Task: estimate the DFT-r2SCAN result for Cs4CaU3O12 (Im-3m).
Answer: electrons per atom (filled shells, Cs 5p) 5.9, band centre from the valence band top (filled shells, Cs 5p) -6.22 eV, electrons per atom (filled shells, U 6d) 1.7, band centre from the valence band top (filled shells, U 6d) -3.02 eV, electrons per atom (filled shells, U 5f) 2.5 and band centre from the valence band top (filled shells, U 5f) -1.76 eV

Task: estimate the DFT-r2SCAN result for hexagonal AlHf<sub>4</sub>N<sub>2</sub>S (P-6m2).
Answer: electrons per atom (filled shells, S 3p) 4.5 and band centre from the Fermi level (filled shells, S 3p) -6.09 eV